[r²SCAN-D4//ωB97X-D3(BJ)] gas-phase ligand-exchange reaction MoOF4 + SiH2Cl2 → MoOClF3 + SiH2ClF (remark: not checked against measurements): singlet TS enthalpy relative to isolated reactants (T = 298 K) = 49.9 kJ/mol
[PBE0-D3(BJ)//ωB97X-D3(BJ)] the gas-phase oxidative addition Rh(acac)(cod) + NH3 → RhH(acac)(NH2)(cod), acac: acetylacetonate, cod: 1,5-cyclooctadiene (remark: the same calculation in ωB97M-V missed its lab check on activation energies): singlet TS enthalpy relative to isolated reactants (T = 298 K) = 163.5 kJ/mol
[PBE0-D3(BJ)] the gas-phase reaction Ta(NtBu)(NEt2)3 + H2 → Ta(NtBu)H(NEt2)2 + HNEt2 (remark: not checked against measurements): HTS − ΣH(separated reactants) at 298 K, one step = 98.3 kJ/mol, activation entropy ΔS‡ at 298 K and 1 bar, elementary step, referenced to the isolated reactants = -128 J/(mol K)
[ωB97M(2)//PBE0-D3(BJ)] gas-phase reaction PMe3 + H2O → PMe2(OH) + CH4 (remark: not checked against measurements; the barrier from the reactants' complex may be much higher): HTS − ΣH(separated reactants) at 298 K, one step = 301.5 kJ/mol
[CCSD(T)//PBE0-D3(BJ)] gas-phase reaction NbCl5 + SiH4 → NbHCl4 + SiH3Cl (remark: not checked against measurements): HTS − ΣH(separated reactants) at 298 K, one step = 72.5 kJ/mol
[PW6B95-D3(BJ)//ωB97X-D3(BJ)] gas-phase reaction Hf(N(CH3)2)3Cp + HOSiH2OSiH2OH → Hf(OSiH2OSiH2OH)(N(CH3)2)3 + CpH, path: proton relay through the neighboring OH; second reactant: a molecular model of a pair of neighbouring silanols; surface modeled: silica (remark: not checked against measurements; the direct proton transfer may be lower): singlet TS enthalpy relative to isolated reactants (T = 298 K) = 82.8 kJ/mol
[PW6B95-D3(BJ)//ωB97X-D3(BJ)] gas-phase protolysis IrCp(CO)2 + HCOOH → Ir(HCOO)(CO)2 + CpH (remark: the same calculation in ωB97M-V missed its lab check on activation energies; part of the path wasn't followed, so the barrier may be higher): singlet TS enthalpy relative to isolated reactants (T = 298 K) = 97.6 kJ/mol
[PW6B95-D3(BJ)//ωB97X-D3(BJ)] the gas-phase abstraction SiH3I + H → SiH3 + HI (remark: the same calculation in ωB97M-V missed its lab check on activation energies; the saddle lies below the separated products): Δ‡H at 298 K (doublet PES, referenced to separated reactants) = 13.6 kJ/mol
[ωB97M(2)//PBE0-D3(BJ)] gas-phase reaction GeH3(NHMe) → GeH4 + HN=CH2 (remark: not checked against measurements): HTS − H_reactants at 298 K, single step = 351.4 kJ/mol
[PW6B95-D3(BJ)//ωB97X-D3(BJ)] the gas-phase reaction H2O + cyclo[OSiH2OSiH2OSiH2] → HOSiH2OSiH2OSiH2OH, second reactant: a molecular model of a siloxane ring of three Si; surface modeled: silica (remark: not checked against measurements): singlet TS enthalpy relative to isolated reactants (T = 298 K) = 102.8 kJ/mol
[CCSD(T)//PBE0-D3(BJ)] gas-phase reaction Zr(NEtMe)(OMe)3 → Zr(NHMe)(OMe)3 + C2H4 (remark: not checked against measurements): HTS − H_reactants at 298 K, single step = 278.0 kJ/mol
[PBE0-D3(BJ)//ωB97X-D3(BJ)] gas-phase silyl group transfer between RhH(CO)4 and SiH4 producing Rh(SiH3)(CO)4 and H2 (remark: not checked against measurements): singlet TS enthalpy relative to isolated reactants (T = 298 K) = 196.9 kJ/mol
[r²SCAN-D4//ωB97M-V] gas-phase reaction MoBr4 + H2 → MoHBr3 + HBr (remark: not checked against measurements; the saddle lies below the separated products; oxidative addition wasn't searched): HTS − ΣH(separated reactants) at 298 K, one step = 113.2 kJ/mol
[r²SCAN-D4//PBE0-D3(BJ)] the gas-phase reaction TeH(tBu) → TeH2 + Me2C=CH2 (remark: not checked against measurements): HTS − H_reactants at 298 K, single step = 156.4 kJ/mol
[CCSD(T)//PBE0-D3(BJ)] the gas-phase reaction AlHMe2 + H2O → AlMe2(OH) + H2 (remark: not checked against measurements; the reactants first form a complex; the barrier from the reactants' complex may be much higher): HTS − ΣH(separated reactants) at 298 K, one step = -21.7 kJ/mol
[ωB97M-V//PBE0-D3(BJ)] gas-phase reaction Zr(NMe2)3(OEt) → Zr(NMe2)3(OH) + C2H4 (remark: not checked against measurements): HTS − H_reactants at 298 K, single step = 276.8 kJ/mol, single-step barrier height in Gibbs free energy at 298 K and 1 bar = 278 kJ/mol, single-step barrier height in Gibbs free energy at 500 K and 1 bar = 279 kJ/mol, single-step barrier height in Gibbs free energy at 700 K and 1 bar = 279 kJ/mol
[PW6B95-D3(BJ)//ωB97X-D3(BJ)] gas-phase silylation Mo((CH3)3CN)2(N(CH3)2)2 + Si2H6 → Mo((CH3)3CN)2(N(CH3)2)(SiH3) + SiH3N(CH3)2 (remark: not checked against measurements): singlet TS enthalpy relative to isolated reactants (T = 298 K) = 51.2 kJ/mol
[ωB97M-V//PBE0-D3(BJ)] gas-phase reaction HfCl3(NEt2) → HfHCl3 + EtN=CHMe (remark: not checked against measurements; the saddle lies below the separated products): HTS − H_reactants at 298 K, single step = 167.7 kJ/mol, single-step barrier height in Gibbs free energy at 298 K and 1 bar = 172 kJ/mol, single-step barrier height in Gibbs free energy at 500 K and 1 bar = 172 kJ/mol, single-step barrier height in Gibbs free energy at 700 K and 1 bar = 173 kJ/mol
[ωB97M(2)//PBE0-D3(BJ)] the gas-phase reaction AlMe2Cl + NH3 → AlMeCl(NH2) + CH4 (remark: not checked against measurements; the barrier from the reactants' complex may be much higher): HTS − ΣH(separated reactants) at 298 K, one step = 22.0 kJ/mol
[PBE0-D3(BJ)//ωB97X-D3(BJ)] abstraction reaction SiH(CH3)3 + OH → SiH(CH2)(CH3)2 + H2O in the gas phase (remark: the same calculation in ωB97M-V missed its lab check on activation energies): Δ‡H at 298 K (doublet PES, referenced to separated reactants) = -13.8 kJ/mol
[PBE0-D3(BJ)//ωB97X-D3(BJ)] gas-phase protolysis Ir(MeCp)(cod) + CH3OH → Ir(CH3O)(cod) + MeCpH, MeCpH: 1-methylcyclopentadiene, cod: 1,5-cyclooctadiene (remark: the same calculation in ωB97M-V missed its lab check on activation energies; the saddle lies below the separated products; part of the path wasn't followed, so the barrier may be higher): singlet TS enthalpy relative to isolated reactants (T = 298 K) = 98.7 kJ/mol
[ωB97M-V//PBE0-D3(BJ)] gas-phase reaction Co(iPr-amd)2 → Co(iPr-amd)(CH3) + CH3CH(CH3)NCNCH(CH3)CH3, iPr-amd: N,N'-diisopropylacetamidinate (remark: this method missed its lab check on main-group barriers; the saddle lies below the separated products; a bond opens before this saddle, over an unknown barrier): transition-state enthalpy relative to reactants at 298 K, one step = 236.6 kJ/mol
[r²SCAN-D4//PBE0-D3(BJ)] the gas-phase reaction PH2Me → PH + CH4 (remark: not checked against measurements; the program warned about an electronic state; the products need a change of spin): HTS − H_reactants at 298 K, single step = 258.5 kJ/mol
[PW6B95-D3(BJ)//ωB97X-D3(BJ)] gas-phase ligand-exchange reaction MoCl4 + Zn(C2H5)2 → Mo(C2H5)Cl3 + Zn(C2H5)Cl (remark: not checked against measurements; a lower saddle may exist): activation enthalpy at 298 K relative to the separated reactants on the triplet surface = -17.9 kJ/mol